r2SCAN+SOC run on InGaAlPAs₂ [Cm, #8] (remark: doubtful: it includes the strain energy of another functional's geometry) finished: mixing energy relative to Ga₂AlPAs₂ and In₂AlPAs₂ in the Cm structure = 2.632 meV per atom